Computed values

- PdNa2S2 in Cmc21: OFR2 hole effective mass (harmonic mean over directions) 1.771 m₀